Computed values

A Cl atom (in Cl3OW; bonded to W, and to 3 Mo of the surface) of reacted WOCl4 (split into Cl3OW (on Mo) and Cl (on Mo)) on clean Mo(110) surface (coverage 0.89 × 10¹⁴ cm⁻²) was studied in r²SCAN on r²SCAN+rVV10 geometries (remark: other products may be lower), where its ground-state q_Bader(Cl) equals -0.63 e, its Q_Bader of Cl (final state, incl. core-hole charge) equals -0.12 e and its Bader electrons gained by the adsorbate upon core-hole creation (overestimates the charge transfer) equals 0.62.
A Cl atom (bonded to Hf of the surface; accepting an H bond from N, accepting an H bond from O) of reacted HCl (split into Cl (on Hf) and H (on O)) on amino-functionalized (001) facet of monoclinic-phase HfO2, carrying 3.8 NH2 bridges and 3.8 OH bridges per nm² (coverage 0.95 × 10¹⁴ cm⁻²) was studied in r²SCAN on r²SCAN+rVV10 geometries (remark: the surface is metastable, as it has a lower form; other products may be lower), where its ground-state q_Bader(Cl) equals -0.74 e, its Q_Bader of Cl (final state, incl. core-hole charge) equals 0.03 e and its Bader electrons gained by the adsorbate upon core-hole creation (overestimates the charge transfer) equals 0.23.
A Cl atom (bonded to Si, and to Ta of the surface; Cl-Si 2.50 Å, Cl-surface Ta 2.52 Å; one of 3 alike) of intact adsorbed Si2Cl6 on clean, distorted cubic TaN(100) surface (coverage 0.65 × 10¹⁴ cm⁻²) was studied in r²SCAN on r²SCAN+rVV10 geometries (remark: the thin slab distorts; the surface is metastable, as it has a lower form; partly dissociated, with a bond stretched by over 18%), where its ground-state q_Bader(Cl) equals -0.66 e, its Q_Bader of Cl (final state, incl. core-hole charge) equals -0.03 e and its Bader electrons gained by the adsorbate upon core-hole creation (overestimates the charge transfer) equals 0.55.
Within r²SCAN on r²SCAN+rVV10 geometries, a Cl atom (bonded to 3 Y of the surface) of reacted SiMe3Cl (split into C3H9Si (on O) and Cl (on Y)) on hydroxylated bixbyite Y2O3(111) surface with 3.1 bridging OH groups per nm² (coverage 0.52 × 10¹⁴ cm⁻²) (remark: other products may be lower) is found to have a ground-state q_Bader(Cl) of -0.82 e, a Q_Bader of Cl (final state, incl. core-hole charge) of -0.02 e and a Bader electrons gained by the adsorbate upon core-hole creation (overestimates the charge transfer) of 0.17.
Within r²SCAN on r²SCAN+rVV10 geometries, a Cl atom (bonded to Si, and to 3 Ta of the surface) of intact adsorbed SiMe3Cl on clean Ta(110) surface (coverage 0.81 × 10¹⁴ cm⁻²) (remark: at best metastable, as a reacted form is lower) is found to have a ground-state q_Bader(Cl) of -0.90 e, a Q_Bader of Cl (final state, incl. core-hole charge) of -0.36 e and a Bader electrons gained by the adsorbate upon core-hole creation (overestimates the charge transfer) of 0.51.
A Cl atom (bonded to Al of the surface) of reacted SiMe3Cl (split into C3H9Si (on O) and Cl (on Al)) on bare a-Al2O3 (coverage 0.90 × 10¹⁴ cm⁻²) was studied in r²SCAN on r²SCAN+rVV10 geometries (remark: one small patch, and a learned potential made the glass; other products may be lower), where its ground-state q_Bader(Cl) equals -0.82 e, its Q_Bader of Cl (final state, incl. core-hole charge) equals 0.01 e and its Bader electrons gained by the adsorbate upon core-hole creation (overestimates the charge transfer) equals 0.12.
Within r²SCAN, Cl hopping between interstitial positions in titanium diboride (TiB2) in P6/mmm (highest-energy transition state of (001) in-plane migration, Cl with 4 B and 2 Ti neighbors) is found to have a Bader charge on Cl of -1.11 e and a chlorine atomic volume V from Bader partitioning of 12.4 Å³.
A Cl atom (in Cl3Si; bonded to Si; one of 3 alike) of reacted SiCl4 (split into Cl3Si (on As) and Cl (on Ga)) on bare In0.5Ga0.5As(110) (coverage 0.69 per nm²) was studied in r²SCAN on r²SCAN+rVV10 geometries (remark: the alloy is an ordered stand-in; other products may be lower), where its ground-state q_Bader(Cl) equals -0.75 e, its Q_Bader of Cl (final state, incl. core-hole charge) equals -0.03 e, its Bader electrons gained by the adsorbate upon core-hole creation (overestimates the charge transfer) equals 0.40 and its initial-state Cl 2p3/2 CLS range over like atoms (max − min) equals 0.42 eV.